Simulation summary

Cu3S2 (P-421m) | r2SCAN | net magnetic moment μ 0.1 μ_B/atom
CdGeP2S6 (Pc, #7) | r²SCAN+rVV10 | net magnetic moment μ 0.0 μ_B/atom
Zr6OsPb2 (Cmcm, #63) | r2SCAN | net magnetic moment μ 0.0 μ_B/atom
KAgCa2Cl6 (R3, #146) | r²SCAN+rVV10 | net magnetic moment μ 0.0 μ_B/atom
calcium imide (CaNH) (Pnma, #62) | r2SCAN | net magnetic moment μ 0.0 μ_B/atom
1T-Nb2CS2 (P-3m1, #164) | optB86b-vdW | net magnetic moment μ 0.0 μ_B/atom
Fr2SnBi2 (C2/m, #12) | r²SCAN+rVV10 | net magnetic moment μ 0.0 μ_B/atom
CsHTe·H2O (Cm) | r2SCAN | net magnetic moment μ 0.0 μ_B/atom
LiNi2P2 (I4/mmm, #139) | PBEsol | net magnetic moment μ 0.0 μ_B/atom
NaHgSbSe3 (P213, #198) | r²SCAN+rVV10 | net magnetic moment μ 0.0 μ_B/atom
γ-zirconium monohydride | r2SCAN | net magnetic moment μ 0.0 μ_B/atom
Ba2La2N3Br (R-3m, #166) | r²SCAN+rVV10 | net magnetic moment μ 0.0 μ_B/atom
anhydrous zinc sulfate (ZnSO4) (I-4, #82) | r²SCAN+rVV10 | net magnetic moment μ 0.0 μ_B/atom
VCoB (Pnma, #62) | PBEsol | net magnetic moment μ 0.0 μ_B/atom
trifluorosilanol (Si(OH)F3) (C2221, #20) | r2SCAN | net magnetic moment μ 0.0 μ_B/atom
Rb2(OH)Br (P21/m, #11) | r²SCAN+rVV10 | net magnetic moment μ 0.0 μ_B/atom
BaSbClF6 (R3m, #160) | r2SCAN | net magnetic moment μ 0.0 μ_B/atom
RbGeClF3 (Cm) | r2SCAN | net magnetic moment μ 0.0 μ_B/atom
Cu3Au-type Pt3Sn | LDA | net magnetic moment μ 0.0 μ_B/atom
MnNiSbAs (P3m1, #156) | r2SCAN | net magnetic moment μ 0.0 μ_B/atom
dirubidium tungstate (Rb2WO4) (Cmcm, #63) | r2SCAN | net magnetic moment μ 0.0 μ_B/atom
YAs2P3 (P21/m) | r2SCAN | net magnetic moment μ 0.0 μ_B/atom
NaBa (Pm-3m, #221) | PBE | net magnetic moment μ 0.0 μ_B/atom
FrUTaO6 (P21, #4) | r2SCAN | net magnetic moment μ 0.0 μ_B/atom
ordered CsI2.5Br0.5 (R3m, #160) | r²SCAN+rVV10 | net magnetic moment μ 0.0 μ_B/atom
BaIBr2 (C2/m, #12) | r²SCAN+rVV10 | net magnetic moment μ 0.0 μ_B/atom
Rb2PdH3 (Immm, #71) | r²SCAN+rVV10 | net magnetic moment μ 0.0 μ_B/atom
KNbSe2 (P-6m2, #187) | r²SCAN+rVV10 | net magnetic moment μ 0.0 μ_B/atom
Y2HTe2 (P-6m2, #187) | r²SCAN+rVV10 | net magnetic moment μ 0.0 μ_B/atom
Ba3WO5Cl2 (Imm2, #44) | r²SCAN+rVV10 | net magnetic moment μ 0.0 μ_B/atom
PtBe (P213, #198) | r2SCAN | net magnetic moment μ 0.0 μ_B/atom
LaMgSn2 (P4/mmm, #123) | r2SCAN | net magnetic moment μ 0.0 μ_B/atom